Computed values

Within r2SCAN+rVV10, a Hf atom (bonded to 4 N, and to O of the surface) of intact adsorbed Hf(NEtMe)4 on Ru(0001) slab with an ordered (2×2) overlayer of O adatoms in threefold hcp positions (¼ monolayer) (adsorbate coverage of 0.57 per nm²) is found to have a shortest bond length Hf-N of 2.03 Å, a longest bond length Hf-N of 2.24 Å, a bond length Hf-O (to the surface) of 2.10 Å and a height above the adsorbate-free surface's top heavy atom of 2.0 Å.
A Hf atom (bonded to 4 N, and to 2 N of the surface) of intact adsorbed Hf(NMe2)4 on bare AlN (10-10) substrate (adsorbate coverage of 0.59 per nm²) was studied in r2SCAN+rVV10 (remark: partly dissociated, with a bond stretched by over 18%), where its shortest bond length Hf-N equals 2.04 Å, its longest bond length Hf-N equals 2.50 Å, its shortest bond length Hf-N (to the surface) equals 2.24 Å, its longest bond length Hf-N (to the surface) equals 2.32 Å and its height above the adsorbate-free surface's top heavy atom equals 1.7 Å.
A Hf atom (in C6H16HfN2; bonded to 2 N, and to 3 O of the surface) of the adsorbed product of the step O-H* + O-Hf(NEtMe)3* → (O)2Hf(NEtMe)2* + HNEtMe (earlier: Hf(NEtMe)4 binds at O-H and loses NEtMe as HNEtMe) on non-crystalline InGaZnO4 carrying 6.9 OH per nm² of surface (adsorbate coverage of 0.86 per nm²) was studied in r2SCAN+rVV10 (remark: one small patch, and a learned potential made the glass; the surface is metastable, as it has a lower form; the product may have lower forms), where its shortest bond length Hf-N equals 2.03 Å, its longest bond length Hf-N equals 2.35 Å, its shortest bond length Hf-O (to the surface) equals 1.88 Å, its longest bond length Hf-O (to the surface) equals 2.27 Å and its height above the adsorbate-free surface's top heavy atom equals 0.5 Å.
Within r2SCAN+rVV10, a Hf atom (in C6H17HfN2O; bonded to 2 N and O, and to 3 O of the surface) of the adsorbed product of the step O-Hf(NEtMe)3* + H2O → O-Hf(NEtMe)2(OH)* + HNEtMe (earlier: Hf(NEtMe)4 binds at O-H and loses NEtMe as HNEtMe) on (0001) face of hexagonal-phase La2O3 after hydroxylation, with OH at an areal density of 10.0 nm⁻² (adsorbate coverage of 0.83 per nm²) (remark: one of several forms of this termination; the surface is metastable, as it has a lower form; the product may have lower forms) is found to have a shortest bond length Hf-N of 2.06 Å, a longest bond length Hf-N of 2.15 Å, a bond length Hf-O of 2.08 Å, a shortest bond length Hf-O (to the surface) of 1.99 Å, a longest bond length Hf-O (to the surface) of 2.63 Å and a height above the adsorbate-free surface's top heavy atom of 1.2 Å.